Computed values

| crystal | space group | system | method | remark | result |
|---|---|---|---|---|---|
| ordered Hf0.5Zr0.5O2 | Pc, monoclinic | substitutional W impurity at the Hf site complexed with a H interstitial defect, total magnetic moment 2 μB for q = +1 and 1 μB for q = 0, metastable configuration at q = +1 | r2SCAN | a lower electronic state was found; one vibration describes it poorly; such values missed their lab check | Huang–Rhys factor in charge state +1, starting from the geometry of charge state 0 33; effective mode energy in charge state +1, one-dimensional +1/0 configuration coordinate 81 meV; effective mode energy in charge state 0, one-dimensional +1/0 configuration coordinate 86 meV |
| alpha-aluminium oxide | R-3c, rhombohedral | Cu interstitial defect, total magnetic moment 1 μB for q = 0 and 0 μB for q = -1, metastable configuration at q = 0 | r2SCAN | one charge is never the lowest (negative U); one vibration describes it poorly; such values missed their lab check | Huang–Rhys factor in charge state 0, starting from the geometry of charge state -1 61; effective mode energy in charge state 0, one-dimensional 0/-1 configuration coordinate 33 meV; effective mode energy in charge state -1, one-dimensional 0/-1 configuration coordinate 49 meV; luminescence band width at 0 K for capture of a hole by the defect with charge -1 0.67 eV |
| α-quartz SiO2 | P3221 | F on O's site next to Hf on Si's site, net spin 1 μB at charge 0 and 0 μB at charge -1, in a metastable form at charge 0 | HSE06 | one charge is never the lowest (negative U); it has rearranged away from the named sites; one vibration describes it poorly; such values missed their lab check | Huang–Rhys factor in charge state 0, starting from the geometry of charge state -1 48; effective mode energy in charge state 0, one-dimensional 0/-1 configuration coordinate 35 meV; Huang–Rhys factor in charge state -1, starting from the geometry of charge state 0 140; effective mode energy in charge state -1, one-dimensional 0/-1 configuration coordinate 20 meV; luminescence band width at 0 K for capture of a hole by the defect with charge -1 0.54 eV |